Simulation summary

| formula | space group | theory | result |
|---|---|---|---|
| Sc3Ni8In | P3m1 | MACE-MPA-0 (machine-learned potential) | elastic modulus C<sub>44</sub> 45.26 GPa; ν<sub>H</sub> 0.312 |
| K3H2Cl | P-3m1 | SevenNet-0 (machine-learned potential) | elastic modulus C<sub>44</sub> 10.78 GPa; ν<sub>H</sub> 0.251; aggregate compressional wave velocity V<sub>P</sub> 4.171 km s⁻¹; polycrystalline transverse sound velocity 2.406 km s⁻¹; θ<sub>D</sub>^el 266.6 K |